Calculated properties

LDA gives Ba₃O₈Sb₂ (R3̄m) a calculated electronic band gap of 2.9 eV.

PBEsol gives Gd₃MoO₆ (R3̄) (remark: doubtful) a cell volume per atom of 14 A^3/atom.